We ran r2SCAN+rVV10 on the polar Pca2₁ phase of Hf₀.₅Zr₀.₅O₂ with 6.25 cat.% Sc and compensating vacancies on 1.56% of O sites (clamped to the polar phase's (001) plane at 0% biaxial strain, in its own lowest orientation, one quasi-random Hf15Zr15Sc2O63 cell) and found that its effective coordination number of O is 3.4 and its mean bond length of O is 2.134 Å. When F adlayer on the mixed Al/Ni-terminated NiAl(110) surface (0.94 nm² cell) is calculated with rev-vdW-DF2 (remark: not checked against measurements; the surface itself rearranges; at best metastable in rev-vdW-DF2; may be far too high, as forms that rebuild the surface were set aside), the mean formation energy per adsorbate (16.0 per nm², against F2(g)) is -3.80 eV. When a superlattice of alternating (110) layers of perovskite SrTiO₃ and BaZrO₃ (2 and 2 cation planes in turn, stress-free, space group P2, pseudocubic axes a ≤ b, single domain at 0 K and fixed strain) is calculated with LDA (remark: the same calculation in r2SCAN+rVV10 missed its lab check; the cell is polar, so this may be a frozen ferroelectric's response; omits the quantum motion that keeps real SrTiO3 non-polar), the permittivity between fields of ±1 MV/cm (normal to the layers) is 56.9, the polarization induced by 1 MV/cm (normal to the layers) is 4.95 μC/cm² and the energy density stored at 1 MV/cm (normal to the layers) is 2.47 J/cm³. When CH3CH(CH)OH adsorbed on Co(0001) is calculated with rev-vdW-DF2, the shortest bond from adsorbate C to surface Co is 1.94 Å, the shortest bond from adsorbate H to surface Co is 1.82 Å, the shortest bond from adsorbate O to surface Co is 2.17 Å, the C-H bond length within the adsorbate is 1.16 Å, the C-C bond length within the adsorbate is 1.52 Å and the C-O bond length within the adsorbate is 1.47 Å.